DFT results

the reaction MoO2Br2* + Si* → MoO2Br* + SiBr* on Mo/Si-terminated tetragonal MoSi2(110) by rev-vdW-DF2 => Mo-Br distance in the transition state (breaking bond) 3.56 Å, Br-Si distance in the transition state (forming bond) 2.87 Å, magnitude of the transition state's imaginary frequency (rigid slab) 63 cm-1, net Bader charge on the adsorbate in the transition state -1.41 e, zero-point correction to the forward barrier -0.04 eV